We ran PBE on body-centered tetragonal In (remark: doubtful: the cell's symmetry or starting geometry may have kept it from a lower structure) and found that its unit-cell edge length a is 3.459 Å, its c lattice constant is 4.594 Å and its nearest-neighbor distance averaged over all atoms is 3.355 Å. As measured, In (I4/mmm) has a = 3.252, c = 4.946 Å (tetragonal, 299 K).

We ran PBEsol on a sheet of TaSnS4 (+0.75% uniaxial strain in its plane, at right angles to a shortest lattice vector) and found that its unit-cell edge length a is 3.494 Å, its lattice parameter b is 6.474 Å, its nearest-neighbor distance averaged over all atoms is 2.481 Å, its thickness d from the bottommost to the topmost atom is 2.868 Å, its minimum distance from S to its nearest neighbors is 2.452 Å and its largest S–ligand distance in the first coordination shell is 2.641 Å.

When Pb<sub>3</sub>ZnS<sub>4</sub> (space group R-3m) is calculated with PBEsol, the unit-cell edge length a is 4.001 Å, the c lattice constant is 39.76 Å, the crystallographic density D<sub>x</sub> is 7.367 g/cc, the nearest-neighbor distance averaged over all atoms is 2.807 Å, the minimum distance from Pb to its nearest neighbors is 2.911 Å and the largest Pb–ligand distance in the first coordination shell is 2.938 Å.

We ran PBE on Si5Ge4Sn (space group R3m) (-0.8% biaxial strain in the (0001) plane) and found that its unit-cell edge length a is 3.986 Å, its c lattice constant is 49.65 Å, its crystallographic density D<sub>x</sub> is 4.008 g/cc, its nearest-neighbor distance averaged over all atoms is 2.425 Å, its minimum distance from Si to its nearest neighbors is 2.367 Å and its largest Si–ligand distance in the first coordination shell is 2.434 Å.

When LiI (space group Fm-3m) is calculated with PBE, the unit-cell edge length a is 6.017 Å, the crystallographic density D<sub>x</sub> is 4.081 g/cc and the nearest-neighbor distance averaged over all atoms is 3.009 Å. In experiments on LiI (Fm-3m), a = 6 Å (rock salt, X-ray diffraction) and the density is 4.06 g/cm³ (activated scintillator).

We ran PBEsol on TlBiSe<sub>2</sub> (space group R-3m) (under biaxial strain of +2.4% in the (0001) plane) and found that its unit-cell edge length a is 4.342 Å, its c lattice constant is 21.56 Å, its crystallographic density D<sub>x</sub> is 8.085 g/cc, its nearest-neighbor distance averaged over all atoms is 3.031 Å, its minimum distance from Tl to its nearest neighbors is 3.204 Å and its largest Tl–ligand distance in the first coordination shell is 3.204 Å. Measurements on unstrained TlBiSe2 (rhombohedral, R-3m) find a = 4.24, c = 22.33 Å (hexagonal axes).

When Zn<sub>3</sub>SSe<sub>2</sub> (space group I-4m2) (-3% uniaxial deformation along [001]) is calculated with PBEsol, the unit-cell edge length a is 3.967 Å, the c lattice constant is 16.12 Å, the crystallographic density D<sub>x</sub> is 5.053 g/cc, the nearest-neighbor distance averaged over all atoms is 2.382 Å, the minimum distance from S to its nearest neighbors is 2.341 Å and the largest S–ligand distance in the first coordination shell is 2.341 Å.

We ran r2SCAN on NaNb<sub>4</sub>O<sub>5</sub>F (space group P4/mmm) (under biaxial strain of -1% in the (001) plane) and found that its unit-cell edge length a is 4.112 Å, its c lattice constant is 8.283 Å, its crystallographic density D<sub>x</sub> is 5.852 g/cc, its nearest-neighbor distance averaged over all atoms is 2.142 Å, its minimum distance from F to its nearest neighbors is 2.146 Å and its largest F–ligand distance in the first coordination shell is 2.146 Å.

We ran PBEsol on Nb<sub>8</sub>C<sub>3</sub>N<sub>5</sub> (space group Amm2) and found that its unit-cell edge length a is 2.971 Å, its lattice parameter b is 11.38 Å, its c lattice constant is 10.27 Å, its crystallographic density D<sub>x</sub> is 8.121 g/cc, its nearest-neighbor distance averaged over all atoms is 2.219 Å and its minimum distance from Nb to its nearest neighbors is 2.214 Å.

We ran PBEsol on Sr<sub>2</sub>HfSnO<sub>6</sub> (space group P4/mmm) (pressurized to 5 GPa) and found that its unit-cell edge length a is 4.052 Å, its c lattice constant is 8.048 Å, its crystallographic density D<sub>x</sub> is 7.144 g/cc and its nearest-neighbor distance averaged over all atoms is 2.181 Å.

We ran PBE on FePtPdNi (space group Pmmm) (+1% uniaxial deformation along [001]) and found that its unit-cell edge length a is 3.668 Å, its lattice parameter b is 3.835 Å, its c lattice constant is 3.904 Å, its crystallographic density D<sub>x</sub> is 12.58 g/cc, its nearest-neighbor distance averaged over all atoms is 2.653 Å and its minimum distance from Pd to its nearest neighbors is 2.653 Å.

When hexagonal diamond Sn (space group P6<sub>3</sub>/mmc) (initial space group P63/mmc) is calculated with r2SCAN, the unit-cell edge length a is 4.630 Å, the c lattice constant is 7.625 Å, the crystallographic density D<sub>x</sub> is 5.569 g/cc, the nearest-neighbor distance averaged over all atoms is 2.840 Å and the shortest Sn–X distance (X any atom) is 2.840 Å. Experiment gives Sn (A5, I41/amd) a density of 7.3 g/cm³ (298 K).

We ran PBE on Ag (space group Fm-3m) and found that its unit-cell edge length a is 4.147 Å, its crystallographic density D<sub>x</sub> is 10.04 g/cc, its nearest-neighbor distance averaged over all atoms is 2.933 Å and its shortest Ag–X distance (X any atom) is 2.933 Å. Experimentally, Ag (Fm-3m) has a = 4.09 Å (fcc) and a density of 10.5 g/cm³ (cubic close-packed).

We ran PBE+U on NaNiTiF<sub>6</sub> (space group P321) and found that its unit-cell edge length a is 9.088 Å and its c lattice constant is 4.634 Å.

We ran PBE on LaTiO<sub>2</sub>S (space group P4/mmm) and found that its unit-cell edge length a is 4.005 Å, its c lattice constant is 4.795 Å, its crystallographic density D<sub>x</sub> is 5.416 g/cc and its nearest-neighbor distance averaged over all atoms is 2.247 Å.

We ran PBEsol on ordered BaZr<sub>0.5</sub>Ti<sub>0.5</sub>O<sub>3</sub> (space group P4/mmm) (+0.5% uniaxial deformation along [001]) and found that its unit-cell edge length a is 4.101 Å, its c lattice constant is 8.182 Å, its crystallographic density D<sub>x</sub> is 6.152 g/cc, its nearest-neighbor distance averaged over all atoms is 2.177 Å, its minimum distance from O to its nearest neighbors is 1.949 Å and its largest O–ligand distance in the first coordination shell is 2.141 Å.

When ordered Si<sub>0.5</sub>Ge<sub>0.5</sub> (space group P3m1) (pressurized to 4 GPa) is calculated with PBEsol, the unit-cell edge length a is 3.865 Å, the c lattice constant is 12.67 Å, the crystallographic density D<sub>x</sub> is 4.081 g/cc, the nearest-neighbor distance averaged over all atoms is 2.351 Å, the minimum distance from Ge to its nearest neighbors is 2.367 Å and the largest Ge–ligand distance in the first coordination shell is 2.429 Å.

When Al<sub>3</sub>As<sub>2</sub>Sb (space group Cm) (under biaxial strain of +3% in the (001) plane) is calculated with r2SCAN, the unit-cell edge length a is 14.09 Å, the lattice parameter b is 4.259 Å, the c lattice constant is 11.44 Å, the crystallographic density D<sub>x</sub> is 3.774 g/cc, the nearest-neighbor distance averaged over all atoms is 2.517 Å and the minimum distance from Sb to its nearest neighbors is 2.654 Å.

We ran PBE on PbSi<sub>5</sub>Ge<sub>6</sub> (space group P3m1) and found that its unit-cell edge length a is 4.032 Å, its c lattice constant is 20.13 Å, its crystallographic density D<sub>x</sub> is 4.590 g/cc, its nearest-neighbor distance averaged over all atoms is 2.450 Å, its minimum distance from Ge to its nearest neighbors is 2.403 Å and its largest Ge–ligand distance in the first coordination shell is 2.788 Å.

When ScTiCu<sub>2</sub> (space group P4/mmm) (under biaxial strain of -1.2% in the (001) plane) is calculated with PBEsol, the unit-cell edge length a is 3.081 Å, the c lattice constant is 6.374 Å, the crystallographic density D<sub>x</sub> is 6.035 g/cc, the nearest-neighbor distance averaged over all atoms is 2.652 Å, the minimum distance from Cu to its nearest neighbors is 2.601 Å and the largest Cu–ligand distance in the first coordination shell is 3.081 Å.

When Ag2Br3 (space group R-3c) is calculated with PBE, the unit-cell edge length a is 7.028 Å, the c lattice constant is 19.12 Å, the crystallographic density D<sub>x</sub> is 5.548 g/cc and the nearest-neighbor distance averaged over all atoms is 2.797 Å.

When an atomically thin sheet of ordered WS<sub>1.5</sub>Se<sub>0.5</sub> is calculated with PBE, the unit-cell edge length a is 3.219 Å, the lattice parameter b is 5.569 Å, the nearest-neighbor distance averaged over all atoms is 2.438 Å and the thickness d from the bottommost to the topmost atom is 3.302 Å.

We ran PBE+D3(BJ) on AlB3N3P (space group Pmm2) and found that its unit-cell edge length a is 2.614 Å, its lattice parameter b is 6.494 Å, its c lattice constant is 6.404 Å, its crystallographic density D<sub>x</sub> is 2.023 g/cc and its nearest-neighbor distance averaged over all atoms is 1.496 Å.

We ran PBEsol on ordered Sn<sub>0.375</sub>Ge<sub>0.625</sub> (space group P3m1) (under biaxial strain of -0.5% in the (0001) plane) and found that its unit-cell edge length a is 4.219 Å, its c lattice constant is 13.95 Å, its crystallographic density D<sub>x</sub> is 5.555 g/cc, its nearest-neighbor distance averaged over all atoms is 2.540 Å, its minimum distance from Ge to its nearest neighbors is 2.457 Å and its largest Ge–ligand distance in the first coordination shell is 2.629 Å.